1. IrMg$_{3}$La in P2$_{1}$/m, No. 11: r²SCAN elastic constant C$_{44}$ 10.0 GPa, elastic constant C$_{55}$ 20.0 GPa, elastic constant C$_{66}$ 23.6 GPa, elastic constant C$_{15}$ 4.0 GPa, elastic constant C$_{25}$ -1.9 GPa, elastic constant C$_{35}$ -4.3 GPa
2. PbZrS3 in Pnma: r²SCAN elastic constant C$_{11}$ 39.3 GPa, elastic constant C$_{12}$ 19.1 GPa, elastic constant C$_{13}$ 19.7 GPa, elastic constant C$_{22}$ 107 GPa, elastic constant C$_{23}$ 15.8 GPa, elastic constant C$_{33}$ 49.2 GPa